Q: What does HISS give for TaAsP (space group Cm)?
A: The theoretical band gap is 0.00 eV.

Task: estimate the PBEsol result for tetragonal Eu₂Li₂Te₂HF (space group P4̄m2, no. 115) (SL with (m, n) = (1, 1)).
Answer: theoretical band gap 0.15 eV

Task: estimate the r2SCAN result for cubic aluminum monoselenide (space group Fm3̄m, no. 225).
Answer: theoretical band gap 0.00 eV

Task: estimate the HSE06+D3 result for hexagonal Ga₂SeS (space group P6₃mc, no. 186).
Answer: theoretical band gap 2.25 eV